{"formula": "monoclinic CGe", "sg": "#5", "case": "Al_Ge (site 1 of 3), 1/15 substitution", "xc": "DFT (PBE)", "N(E) within ~0.4 eV of E_F [states/eV per atom]": 0.250}
{"formula": "cubic Ge₅Sn₃", "sg": "#215", "xc": "DFT (PBEsol)", "N(E) within ~0.4 eV of E_F [states/eV per atom]": 0.067}
{"formula": "TiMoN", "sg": "P31m", "case": "neutral N vacancy (site 2 of 2), 27-atom cell", "xc": "DFT (PBE)", "N(E) within ~0.4 eV of E_F [states/eV per atom]": 0.582}
{"formula": "orthorhombic Co₄LaNi", "sg": "#65", "xc": "r2SCAN meta-GGA", "N(E) within ~0.4 eV of E_F [states/eV per atom]": 0.886, "spin polarization near the Fermi level [%]": -67.73, "largest local magnetic moment (spin contribution) [μB]": 1.706}
{"formula": "monoclinic C₃NbW₃", "sg": "#8", "xc": "r2SCAN meta-GGA", "N(E) within ~0.4 eV of E_F [states/eV per atom]": 0.349}
{"formula": "fcc Rh", "case": "Pt_Rh, 1/27 substitution", "xc": "DFT-LDA", "N(E) within ~0.4 eV of E_F [states/eV per atom]": 1.356}
{"formula": "Ge5Sn7", "sg": "Pmm2", "xc": "r2SCAN meta-GGA", "remark": "doubtful", "N(E) within ~0.4 eV of E_F [states/eV per atom]": 0.072}
{"formula": "monoclinic CoPd₂RuSi₈", "sg": "#10", "case": "Co_Pd (q = 0) (site 1 of 2), 24 atoms/cell", "xc": "r2SCAN meta-GGA", "N(E) within ~0.4 eV of E_F [states/eV per atom]": 0.308}
{"formula": "rhombohedral Ge₇Si", "sg": "#146", "case": "Sb_Ge (site 2 of 3), 1/28 substitution", "xc": "GFN1-xTB (tight binding)", "N(E) within ~0.4 eV of E_F [states/eV per atom]": 0.235}
{"formula": "AuBeSb", "sg": "Cmc21", "case": "neutral Be-on-Au antisite, 24-atom cell", "xc": "MS2", "N(E) within ~0.4 eV of E_F [states/eV per atom]": 0.206}
{"formula": "cubic InIr₃", "sg": "#221", "case": "Cd_In, 1/8 substitution", "xc": "LDA (VWN)", "N(E) within ~0.4 eV of E_F [states/eV per atom]": 1.019}
{"formula": "tetragonal GaHf₂", "sg": "#140", "case": "Ga_Hf (q = 0), 24 atoms/cell", "xc": "DFT (PBE)", "N(E) within ~0.4 eV of E_F [states/eV per atom]": 0.858}
{"formula": "trigonal N₃TaTiZr", "sg": "#156", "case": "vanadium-for-tantalum substitution, 1/4 substitution", "xc": "DFT-LDA", "N(E) within ~0.4 eV of E_F [states/eV per atom]": 0.414, "total spin magnetic moment of the cell [μB]": 0.002, "largest local magnetic moment (spin contribution) [μB]": 0.001}
{"formula": "monoclinic AlGa₄N₃P₂", "sg": "#8", "xc": "DFT (PBEsol)", "N(E) within ~0.4 eV of E_F [states/eV per atom]": 0.059}
{"formula": "WMoN2", "sg": "P3m1", "xc": "DFT (PBE)", "N(E) within ~0.4 eV of E_F [states/eV per atom]": 0.654}
{"formula": "MoReS4", "case": "sheet", "xc": "r2SCAN meta-GGA", "N(E) within ~0.4 eV of E_F [states/eV per atom]": 0.384}